Calculated properties

Q: What does PBEsol (partly with r2SCAN force constants) + T-matrix and Boltzmann transport give for Sn replacing P in cubic indium monophosphide (space group F-43m) (charge -1, no free-carrier scattering, 1e20 defects/cm³) (remark: the same calculation in r2SCAN missed its lab check on dopants that give free carriers)?
A: The κ_lat at 300 K with the defects modeled as pure mass disorder is 28.6 W/mK.

Task: estimate the PBEsol (partly with r2SCAN force constants) + T-matrix and Boltzmann transport result for Al replacing Si in β-trisilicon tetranitride (charge -1, no free-carrier scattering, 1e20 defects/cm³, averaged over directions) (remark: the same calculation in r2SCAN missed its lab check on dopants that give free carriers; this method makes the pure crystal's conductivity far too high).
Answer: κ_lat at 300 K with the defects modeled as pure mass disorder 163 W/mK

Q: What does PBEsol (partly with r2SCAN force constants) + T-matrix and Boltzmann transport give for Nb replacing C in 3C-carborundum (space group F-43m) (charge +1, Nb relaxed off the site, no free-carrier scattering, 1e20 defects/cm³) (remark: the same calculation in r2SCAN missed its lab check on dopants that give free carriers; the defect's scattering is probably a little low; may not be converged in the phonon mesh; from a small supercell, whose images affect the defect strongly)?
A: The lattice thermal conductivity at 300 K with defect scattering from force-constant changes only is 197 W/mK.

Task: estimate the PBEsol (partly with r2SCAN force constants) + T-matrix and Boltzmann transport result for Mn replacing Al in wurtzite aluminium nitride (charge -1, 5 unpaired electrons, no free-carrier scattering, 1e20 defects/cm³) (remark: the same calculation in r2SCAN missed its lab check on dopants that give free carriers; the defect's scattering is probably a little low; leaves out scattering by the defect's spin or reorientation).
Answer: κL (⊥ c, 300 K) 157 W/mK and κph(300 K) along c 151 W/mK

Task: estimate the r2SCAN + T-matrix and Boltzmann transport result for Ta on Al's site in alpha-Al2O3 (space group R-3c) (charge +2, no free-carrier scattering, 1e20 defects/cm³, averaged over directions) (remark: this method missed its lab check on dopants that give free carriers; the defect's scattering is probably a little low; may not be converged in the phonon mesh).
Answer: 300 K lattice thermal conductivity with phonon MFPs boundary-limited to 20 nm 10.5 W/mK, 300 K lattice thermal conductivity with phonon MFPs boundary-limited to 100 nm 15.5 W/mK and 300 K lattice thermal conductivity with phonon MFPs boundary-limited to 1000 nm 21.1 W/mK

Task: estimate the r2SCAN + T-matrix and Boltzmann transport result for Cu on In's site in bixbyite In2O3 (space group Ia-3) (S6-symmetric In site, charge +2, no free-carrier scattering, 1e20 defects/cm³) (remark: this method missed its lab check on dopants that give free carriers; the defect's scattering is probably a little low; sensitive to a small gap between the defect's levels).
Answer: 300 K lattice thermal conductivity with phonon MFPs boundary-limited to 20 nm 3.49 W/mK, 300 K lattice thermal conductivity with phonon MFPs boundary-limited to 100 nm 5.76 W/mK and 300 K lattice thermal conductivity with phonon MFPs boundary-limited to 1000 nm 9.65 W/mK

Q: What does PBEsol (partly with r2SCAN force constants) + T-matrix and Boltzmann transport give for Fe replacing In in IGZO (space group R3m) (ordered model, charge +2, 3 unpaired electrons, no free-carrier scattering, 1e20 defects/cm³, averaged over directions) (remark: the same calculation in r2SCAN missed its lab check on dopants that give free carriers; leaves out scattering by the defect's spin or reorientation; the change in the bonds probably reaches beyond the atoms calculated; the real, disordered material conducts heat much less well)?
A: The κ_lat at 300 K with the defects modeled as pure mass disorder is 22.3 W/mK.

Task: estimate the HSE06 (partly with r2SCAN force constants) + T-matrix and Boltzmann transport result for Nb replacing Ga in wurtzite gallium mononitride (space group P6₃mc) (charge +2, no free-carrier scattering, averaged over directions) (remark: the same calculation in r2SCAN missed its lab check on dopants that give free carriers; the defect's scattering is probably a little low; from a small supercell, whose images affect the defect strongly).
Answer: lattice heat conductivity for 1 × 10¹⁷ defects per cubic centimetre at 300 K 238 W/mK, κL at 300 K with 1 × 10¹⁸ defects/cm³ 237 W/mK, κL at 300 K with 1 × 10¹⁹ defects/cm³ 222 W/mK, lattice thermal conductivity at 300 K for a defect concentration of 1 × 10²⁰ cm⁻³ 155 W/mK and κ_lat(300 K) at a defect concentration of 1×10²¹ cm⁻³ 67.2 W/mK

Task: estimate the r2SCAN + T-matrix and Boltzmann transport result for H replacing N in wurtzite indium mononitride (charge +2, no free-carrier scattering, 1e20 defects/cm³) (remark: this method missed its lab check on dopants that give free carriers; the defect's scattering is probably a little low; rough, as an atom is too loosely held to be harmonic).
Answer: κL (⊥ c, 300 K) 38.6 W/mK and κph(300 K) along c 39.8 W/mK

Q: What does PBEsol (partly with r2SCAN force constants) + T-matrix and Boltzmann transport give for substitutional Se in elemental silicon-I (charge +2, no free-carrier scattering, 1e20 defects/cm³) (remark: the same calculation in r2SCAN missed its lab check on dopants that give free carriers; from a small supercell, whose images affect the defect strongly)?
A: The κ_lat at 300 K with the defects modeled as pure mass disorder is 82.9 W/mK and the lattice thermal conductivity at 300 K with defect scattering from force-constant changes only is 109 W/mK.

Q: What does HSE06 (partly with r2SCAN force constants) + T-matrix and Boltzmann transport give for Ru replacing Si in zinc-blende Ge₀.₅Si₀.₅ (space group F-43m) (ordered model, neutral) (remark: the same calculation in r2SCAN missed its lab check; from a small supercell, whose images affect the defect strongly; the real, disordered material conducts heat much less well)?
A: The lattice heat conductivity for 1 × 10¹⁷ defects per cubic centimetre at 300 K is 132 W/mK, the κL at 300 K with 1 × 10¹⁸ defects/cm³ is 127 W/mK, the κL at 300 K with 1 × 10¹⁹ defects/cm³ is 102 W/mK, the lattice thermal conductivity at 300 K for a defect concentration of 1 × 10²⁰ cm⁻³ is 55.6 W/mK and the κ_lat(300 K) at a defect concentration of 1×10²¹ cm⁻³ is 21.6 W/mK.

Q: What does PBEsol (partly with r2SCAN force constants) + T-matrix and Boltzmann transport give for vanadium replacing Ga in zinc-blende gallium monoarsenide (space group F-43m) (neutral, 2 unpaired electrons) (remark: the same calculation in r2SCAN missed its lab check; leaves out scattering by the defect's spin or reorientation; from a small supercell, whose images affect the defect strongly)?
A: The lattice heat conductivity for 1 × 10¹⁷ defects per cubic centimetre at 300 K is 35.9 W/mK, the κL at 300 K with 1 × 10¹⁸ defects/cm³ is 35.8 W/mK, the κL at 300 K with 1 × 10¹⁹ defects/cm³ is 34.5 W/mK, the lattice thermal conductivity at 300 K for a defect concentration of 1 × 10²⁰ cm⁻³ is 27.3 W/mK and the κ_lat(300 K) at a defect concentration of 1×10²¹ cm⁻³ is 14.3 W/mK.